Computed values

Calculations on Al1 Ru5 Ta2 Ti2 (Amm2) (uniaxially strained by +2% along [001], zero transverse strain) with r2SCAN yield an energy relative to the unstrained cell of 6.743 meV/atom and a uniaxial stress, positive in tension of 7.614 GPa.
Calculations on Mo4 S3 Se4 Te1 (Pm) (uniaxially strained by +1% along [010], zero transverse strain) with PBE+D3(BJ) yield an energy relative to the unstrained cell of 1.013 meV/atom and a uniaxial stress, positive in tension of 1.857 GPa.
With PBEsol, we obtain for Sn3SiGe2 (Imm2) (+2% biaxial strain in the (001) plane, other dimensions held) an energy relative to the unstrained cell of 7.667 meV/atom and a mean in-plane stress, positive in tension of 2.258 GPa.
With PET-MAD-S 1.6 (machine-learned potential), we obtain for Bi4 Se3 Te1 (R-3m) ((0001) plane strained biaxially by -1%) an energy relative to the unstrained cell of 0.392 meV/atom and a mean in-plane stress, positive in tension of -0.166 GPa.
With PET-OMat-S (machine-learned potential), we obtain for Al1 As4 Ga3 (Cm) (+3% strain applied along the [001] axis) an energy relative to the unstrained cell of 5.879 meV/atom and a uniaxial stress, positive in tension of 2.654 GPa.
With MACE-MPA-0 (machine-learned potential), we obtain for zinc telluride (ZnTe) ((001) plane strained biaxially by +1.5%) an energy relative to the unstrained cell of 2.231 meV/atom and a mean in-plane stress, positive in tension of 0.789 GPa.
With PET-OMAD-S+D3(BJ) (machine-learned potential), we obtain for Hf1 O8 Zr3 (Amm2) (+1.5% (001) biaxial strain, out-of-plane dimension fixed) an energy relative to the unstrained cell of 8.729 meV/atom and a mean in-plane stress, positive in tension of 8.386 GPa.
Calculations on Fe1 Mn2 Ni4 Pt1 (Pmm2) ((010) plane strained biaxially by -1.5%) with MACE-MPA-0 (machine-learned potential) yield an energy relative to the unstrained cell of 4.909 meV/atom and a mean in-plane stress, positive in tension of -4.426 GPa.